Q: What does r²SCAN, of the electrons alone, at long wavelengths give for Cd2P3I (space group C2/c, #15)?
A: The birefringence is 0.021 and the refractive index (RI) is 3.043.

Q: What does r²SCAN, of the electrons alone, at long wavelengths give for Cs2NiP2 (space group Cmcm)?
A: The birefringence is 0.773 and the refractive index (RI) is 2.681.

Q: What does HSE06, of the electrons alone, at long wavelengths give for RbScO2 (space group P63/mmc, #194)?
A: The birefringence is 0.093 and the refractive index (RI) is 1.880.

Task: estimate the r²SCAN, of the electrons alone, at long wavelengths result for bismuth selenochloride (space group Pnma, #62).
Answer: birefringence 0.733 and refractive index (RI) 2.929

Task: estimate the r²SCAN, of the electrons alone result for tin monoxide (space group Pca21, #29).
Answer: birefringence 0.038 and refractive index (RI) 2.487
Experiment gives SnO (P4/nmm) a refractive index of 2.78 (at 589 nm).

Task: estimate the r²SCAN, of the electrons alone, at long wavelengths result for Ba2HfWO7 (space group Ama2, #40).
Answer: birefringence 0.077 and refractive index (RI) 2.081

Q: What does r²SCAN, of the electrons alone give for antimony selenoiodide (space group C2/m, #12)?
A: The birefringence is 0.969 and the refractive index (RI) is 3.010.

Task: estimate the r²SCAN, of the electrons alone, at long wavelengths result for BiBeF5 (space group P1, #1).
Answer: birefringence 0.080 and refractive index (RI) 1.623

Q: What does r²SCAN, of the electrons alone, at long wavelengths give for hexagonal elpasolite Cs2NaGaF6?
A: The birefringence is 0.007 and the refractive index (RI) is 1.498.

Task: estimate the r²SCAN, of the electrons alone result for SiIBr (space group Pnma).
Answer: birefringence 0.169 and refractive index (RI) 2.020

Q: What does r²SCAN, of the electrons alone, at long wavelengths give for CsBe2Cl5 (space group P31m)?
A: The birefringence is 0.041 and the refractive index (RI) is 1.651.

Q: What does r²SCAN, of the electrons alone, at long wavelengths give for lutetium(III) telluride (space group Fddd, #70)?
A: The birefringence is 0.034 and the refractive index (RI) is 2.931.

Q: What does r²SCAN, of the electrons alone, at long wavelengths give for titanium dioxide-II?
A: The birefringence is 0.241.
Experiment gives TiO2 (phase not stated) a size of the birefringence of 0.287 (single crystal).

Task: estimate the HSE06, of the electrons alone, at long wavelengths result for LaO3H3 (space group C2/m, #12).
Answer: birefringence 0.040 and refractive index (RI) 1.759
When LaO3H3 (P63/m) is measured, the refractive index is 1.76 (at 589 nm).

Q: What does r²SCAN, of the electrons alone give for BaNbO2N (space group Pmc21, #26)?
A: The birefringence is 0.160 and the refractive index (RI) is 2.446.

Task: estimate the r²SCAN, of the electrons alone, at long wavelengths result for bismuth(III) oxide (space group P-421c, #114).
Answer: birefringence 0.032 and refractive index (RI) 2.444
Measurements on Bi2O3 (P21/c) find a refractive index of 2.45 (at 589 nm).

Q: What does r²SCAN, of the electrons alone, at long wavelengths give for CsRb2Au3As2 (space group R-3m, #166)?
A: The birefringence is 0.417 and the refractive index (RI) is 2.697.

Q: What does r²SCAN, of the electrons alone, at long wavelengths give for ZnSb2 (space group Pna21)?
A: The birefringence is 0.102 and the refractive index (RI) is 3.580.

Q: What does r²SCAN, of the electrons alone, at long wavelengths give for CuBe2AlTe4 (space group I-4, #82)?
A: The birefringence is 0.008 and the refractive index (RI) is 2.762.

Task: estimate the r²SCAN, of the electrons alone result for KGe2SbTe4 (space group R-3m).
Answer: birefringence 2.269 and refractive index (RI) 4.794

Q: What does r²SCAN, of the electrons alone, at long wavelengths give for VO2(OH) (space group Cc)?
A: The birefringence is 0.420 and the refractive index (RI) is 2.389.

Q: What does r²SCAN, of the electrons alone, at long wavelengths give for TlCuHfSe3 (space group Cmcm)?
A: The birefringence is 0.469 and the refractive index (RI) is 3.292.

Q: What does HSE06, of the electrons alone, at long wavelengths give for Na6(CN2)2ClF (space group P-3m1, #164)?
A: The birefringence is 0.231 and the refractive index (RI) is 1.566.

Task: estimate the r²SCAN, of the electrons alone, at long wavelengths result for Al(N3)Cl2 (space group C2/m, #12).
Answer: birefringence 0.330 and refractive index (RI) 1.710